formula, case, method, remark, "ε(-2/-3) − E_VBM, In0.5Ga0.5As [eV]"
In vacancy close to the interface between Al2O3 and the cation-terminated (001) surface of In0.5Ga0.5As, "at a depth of 0.3 Å in In0.5Ga0.5As from interface 2 with Al2O3, bottom In0.5Ga0.5As(001) face with cation termination, site with bonds to 2 As and 3 O", TASK, one site in one model; a metastable level in HSE06; includes a wider rearrangement of the stack; the same calculation in HSE06 missed its lab check, 0.71